Computed values

With r²SCAN, we obtain for ordered Si₀.₄₃₇₅Ge₀.₅₆₂₅ (No. 156) (+1.6% uniaxial deformation along [0001]) a unit-cell edge length a of 3.911 Å, a c lattice constant of 26.30 Å, a ρ of 4.053 g/cm3, a mean distance to the closest neighbouring atom of 2.408 Å, a shortest Si–neighbor distance in the first coordination shell of 2.389 Å and a longest center-to-vertex distance in the Si coordination polyhedron of 2.442 Å.
Calculations on AgSn₄ (No. 139) with PET-OMat-S (machine-learned potential) yield a VRH shear modulus G of 7.60 GPa, a VRH-averaged elastic modulus E of 21.66 GPa, an elastic stiffness constant C11 of 74.32 GPa, an elastic stiffness constant C12 of 24.65 GPa, an elastic stiffness constant C13 of 43.42 GPa and an elastic stiffness constant C33 of 57.21 GPa.
With r²SCAN, we obtain for LaPdAs (F-43m) a minimum optical phonon frequency ω_min at the Γ point (imaginary modes negative) of 98.95 cm⁻¹.
With r²SCAN+D3(BJ)-ATM, we obtain for ordered Ba₀.₂₅Sr₀.₇₅C₂ (No. 5) a me* of 0.54 m_0.
With r²SCAN, we obtain for AgAlZr₂ (No. 123) a density of electronic states g(E) within roughly 0.2 eV on either side of the Fermi level of 0.804 states/eV per atom and a mean Fermi velocity ⟨vF⟩ of 3.606 10⁵ m/s.
Calculations on As₂Ba₃N₈O₆P₄ (No. 2) (-1.2% uniaxial deformation along [001]) with PBEsol yield a minimum optical phonon frequency ω_min at the Γ point (imaginary modes negative) of 51.20 cm⁻¹, a direction-averaged optical dielectric constant of 4.043 and a zero-frequency electronic refractive index (directional average) of 2.011.
Calculations on CsS₂Y (No. 194) with r²SCAN yield a calculated minimum direct band gap of 3.221 eV.
Calculations on K2Li2PtO4 (C2/m) with mBJ yield a me* of 4.85 m_0.
Calculations on F₂Hg (No. 225) with PBEsol yield a VRH shear modulus G of 13.76 GPa, a VRH-averaged elastic modulus E of 39.50 GPa, an elastic stiffness constant C11 of 151.5 GPa, an elastic stiffness constant C12 of 76.47 GPa, an elastic stiffness constant C44 of 5.94 GPa and a highest Gamma-point phonon wavenumber of the calculated cell of 362.4 cm⁻¹.
Calculations on CsRbHCl (R3m) (+1.6% biaxial strain in the (0001) plane) with MS-PBEl yield an elastic strain energy of 0.924 meV/atom and a half-trace of the in-plane stress tensor (compression negative) of 0.270 GPa.
With LDA, we obtain for S₃SeTaW (No. 156) a density of electronic states g(E) within roughly 0.2 eV on either side of the Fermi level of 0.441 states/eV per atom.
With HSE06, we obtain for OY₄ (No. 221) (at the lattice parameters of La₄O) a density of electronic states g(E) within roughly 0.2 eV on either side of the Fermi level of 1.290 states/eV per atom.
With PBEsol, we obtain for ordered Ta₀.₅Nb₀.₅WC (No. 156) a density of electronic states g(E) within roughly 0.2 eV on either side of the Fermi level of 0.334 states/eV per atom, a VRH shear modulus G of 166.0 GPa, a VRH-averaged elastic modulus E of 418.2 GPa, an elastic stiffness constant C11 of 528.0 GPa, an elastic stiffness constant C12 of 139.6 GPa and an elastic stiffness constant C13 of 188.7 GPa.
With PBEsol+SOC, we obtain for Co₄Fe₃Ge (No. 123) (under 8 GPa pressure) a net magnetization of 1.78 μB per atom.
With r²SCAN+D3(BJ), we obtain for Al₂GaN₃ (No. 44) (remark: without LO-TO splitting) a highest phonon wavenumber at q = 0 (without LO–TO splitting) of 738 cm⁻¹.
With SG4, we obtain for ordered AlP₀.₈Sb₀.₂ (No. 44) (remark: doubtful: the gap is so narrow that the bands may be inverted) a reciprocal of the direction-averaged inverse hole effective mass of 0.326 m_0.
With HISS, we obtain for full-Heusler AlCo₂Fe ((001) biaxial strain, ε∥ = -3%, ε⊥ = 0) a calculated energy gap of 0.00 eV.
Calculations on ordered In₀.₅Ga₀.₅P₀.₅Sb₀.₅ (No. 25) (+3% uniaxial deformation along [100]) with HSE06 yield a unit-cell edge length a of 4.353 Å, a cell length b of 4.248 Å, a c lattice constant of 11.90 Å, a ρ of 5.092 g/cm3, a mean distance to the closest neighbouring atom of 2.579 Å and a shortest Sb–neighbor distance in the first coordination shell of 2.629 Å.
With PBEsol, we obtain for InBNP (R3m) (at 5 GPa) a minimum optical phonon frequency ω_min at the Γ point (imaginary modes negative) of 137.6 cm⁻¹.
Calculations on AlAs₂B₄Sb₃ (No. 44) (+2.25% uniaxial deformation along [001]) with r²SCAN yield a mean atomic volume of 18.3 Å³/atom.
With HSE06, we obtain for BiCuOTe (No. 129) (uniaxial ε_[100] = +1.5%, ε⊥ = 0) (remark: doubtful) a calculated energy gap of 0.43 eV. Measurements on unstrained BiCuOTe (P4/nmm) find a band gap of 0.4 eV (approximate value).
With r²SCAN, we obtain for HfZrTa2Se8 (C2/m) a density of electronic states g(E) within roughly 0.4 eV on either side of the Fermi level of 0.350 states/eV per atom.
With HSE06, we obtain for Sc2TlO4F (C2/m) a calculated minimum direct band gap of 3.423 eV.
Calculations on ordered Sn₀.₂Si₀.₃Ge₀.₅ (No. 160) (shear strain of +0.75% between the [0001] and [11̄00] directions) with r²SCAN+rVV10 (remark: doubtful: the gap is so narrow that the bands may be crossed or inverted) yield a calculated minimum direct band gap of 0.031 eV.